## SrPd$_{3}$B (strontium palladium boride) in No. 74
PBEsol results
bulk modulus B: 94 GPa

## Pt$_{7}$Si (platinum silicide) in No. 225
PBEsol results
bulk modulus B: 270 GPa

## intermetallic Li$_{3}$AgSc$_{8}$Ni$_{4}$ in No. 139
PET-OMat-S (machine-learned potential) results
bulk modulus B: 60 GPa

## intermetallic Sc$_{2}$NiIn$_{8}$ in No. 123
PBEsol results
bulk modulus B: 73 GPa